{"formula": "NiAl₂", "sg": "Fm3̄m, no. 225", "case": "spin-orbit: if heavy", "xc": "DFT (r2SCAN)", "minimum over directions of the phonon-limited resistivity ρ at 300 K (r2SCAN, with SOC correction if any) [micro-ohm cm]": 5.42, "r2SCAN electrical resistivity anisotropy ratio (max/min, including any SOC correction)": 1.00, "phonon-limited resistivity at 77 K from the Ziman formula (r2SCAN, including any spin-orbit correction) [micro-ohm cm]": 0.56, "(1/ρ)(dρ/dT) of the phonon-limited resistivity at 300 K in r2SCAN with any SOC correction [% per K]": 0.393, "Drude momentum relaxation time of electrons at 300 K in r2SCAN, with any spin-orbit coupling correction included [fs]": 13.8, "unscreened plasma frequency (r2SCAN, spin-orbit corrected where applicable) [eV]": 8.09}